DFT results

1. PtNiAl2 (P4/mmm): PBEsol+DMFT largest long-lived d-shell local moment in the paramagnetic state 0.046 Bohr magnetons, instantaneous d-shell moment (maximum over sites) 0.928 Bohr magnetons, quasiparticle mass renormalization 1.076
2. LuWO4 (P2/c), at 10 GPa: PET-OMAD-S (machine-learned potential) lowest ω$_{opt}$(Γ) (< 0 if imaginary) 84.56 cm⁻¹
3. tetragonal Ru$_{2}$PdSi$_{2}$ (ruthenium palladium silicide) (P4/mbm, #127): HSE06 formation energy -0.65 eV atom⁻¹
4. TiAgAl2 (P-6m2): r2SCAN θ$_{D}$ from the mean sound velocity 461.5 K
5. tetragonal Al$_{6}$PAs$_{5}$ (P$\bar{4}$m2, #115): LDA CBM effective mass 0.31 m0
6. trigonal NaLiBe$_{2}$Sb$_{2}$ (sodium lithium beryllium antimonide) (P$\bar{3}$m1, #164): PET-OMat-S (machine-learned potential) formation energy -0.19 eV atom⁻¹
7. rhombohedral KTlPb$_{2}$Cl$_{6}$ (potassium thallium lead chloride) (R3, #146), (10$\bar{1}$0) biaxial strain, ε = +1%: PET-MAD-S 1.6 (machine-learned potential) volume per atom 33.8 Å³ per atom
8. tetragonal Cs$_{2}$GeCl$_{5}$Br (I4mm, #107): PBEsol+D3 K$_{0}$ 19 GPa
9. rhombohedral TiF (titanium fluoride) (R$\bar{3}$m, #166), pressurized to 6 GPa: rVV10 DOS near E$_{F}$ (about ±0.2 eV) 0.338 states/eV per atom, average band velocity magnitude at E$_{F}$ 1.610 10⁵ m/s
10. orthorhombic WGa intermetallic (Cmcm, #63): mBEEF volume per atom 14.9 Å³ per atom
11. orthorhombic TaCo$_{5}$ intermetallic (Cmmm, #65), in the unit cell of TaRh$_{5}$: r2SCAN ⟨d$_{NN}$⟩ 2.665 Å, Co-site bond length averaged over the 12 nearest neighbours 2.716 Å
12. MoCu2Au2 (P-3m1): SevenNet-l3i5 (machine-learned potential) lowest ω$_{opt}$(Γ) (< 0 if imaginary) 22.49 cm⁻¹